Simulation summary

According to DFT-PBEsol, a (10-10) film of MgRh₂ (approximately 13 Å thick, with Cd on the outermost Mg sites) has a mean nearest-neighbour distance of 2.630 Å, a distance between the outermost atomic planes of 11.82 Å and a substituent–host NN distance in the slab of 2.873 Å.
At the DFT-r2SCAN level, CsRbNa4AsP in C2 shows a formation energy from the elements of -0.46 eV per atom.
According to DFT-PBEsol, Ca₄Bi₂AsPO₁₂ in Cm has a formation energy from the elements of -2.40 eV per atom.
At the SevenNet-0 (machine-learned potential) level, Ge substituting for In in Y4Ru3In in P4/mmm (1 in 4) shows a ΔE_sub of -0.60 eV.
According to DFT-PBEsol, the (0001) face of Fe₆ZrGe₄ in R3̄m (13.1 Å thick layer) (remark: not the ground state) has an E_surf of 1.74 J/m2.
At the DFT (LDA) level, a C_N center in K₂NiPbN₆O₁₂ in Fm3̄ (1/12 substitution) shows a net spin magnetic moment per cell of 3 μB and a largest on-site spin moment of 1.287 μB.
According to vdW-DF-cx, the (100) face of ZrTaC₂ in P4/nmm (6.4 Å thick layer) has a WF of 3.39 eV.
According to DFT-HSE06, a P_C center in HfW₂C₂ in R3̄m (1/14 substitution) has a density of states within about 0.4 eV of the Fermi energy of 0.336 states/eV per atom.
At the DFT-HSE06 level, the (001) face of CaCl2-type platinum(IV) oxide (6.3 Å thick layer) (remark: doubtful) shows a calculated smallest valence-to-conduction band gap at the same k-point of 0.793 eV.
At the HSE06+D3(BJ) level, a sheet of PtPd₂Te₃Se₃ in R3 (3 ML) shows a calculated E_g of 0.00 eV.
At the DFT-PBEsol level, the (110) face of RuPt in P4/nmm (7.6 Å thick layer) shows a calculated E_g of 0.00 eV.
At the r2SCAN+rVV10 level, Pd₃Zn₂O₈ in C2/m shows a formation energy from the elements of -0.87 eV per atom.
According to HISS, the (100) face of Ga₂Al₃O₈ in C2/m (9.0 Å thick layer) (remark: doubtful: it includes the strain energy of another functional's geometry) has an E_surf of 1.16 J/m2.
According to DFT-r2SCAN, a Pb_Si center in Mg₂LaSi₂ in P4/mmm (1/16 substitution) has a density of states within about 0.4 eV of the Fermi energy of 0.324 states/eV per atom.
At the rSCAN level, an Ir_Mg center in geikielite (magnesium metatitanate) in R3̄ (1/8 substitution) (remark: doubtful: it includes the strain energy of another functional's geometry) shows a ΔE_sub of 7.18 eV.
According to DFT-r2SCAN, the (010) face of titanium monosilicide in Cmcm (9.3 Å thick layer) has a mean nearest-neighbour distance of 2.531 Å, an extent of the slab's atomic coordinates along the surface normal of 6.908 Å and a min. internuclear distance of 2.514 Å.